DFT results

Within r2SCAN+rVV10, W2SeS2Te (Cm) is found to have a reciprocal of the direction-averaged inverse hole effective mass of 1.842 m_0, a highest Γ-point phonon frequency of the simulation cell of 416.8 cm^-1 and an energy of mixing ΔE_mix (reference states: W2S3Te and W2Se3Te, both in space group Imm2) of 5.652 meV/atom.
AuPbCl3 (Pm) was studied in TASK (remark: doubtful), where its reciprocal of the direction-averaged inverse hole effective mass equals 2.381 m_0.
Within r²SCAN, Cs4MoWO4S4 (C2) (remark: doubtful) is found to have a reciprocal of the direction-averaged inverse hole effective mass of 2.628 m_0.
Within r²SCAN, TlNaS (P4/nmm) (remark: doubtful) is found to have a reciprocal of the direction-averaged inverse hole effective mass of 1.533 m_0.